First-principles data

C in P63/mmc, graphitic structure, in tension along [2-1-10], other stresses relaxed
functional: r²SCAN+rVV10
gap between the layers (at 37.5% tensile strain): 3.173 Å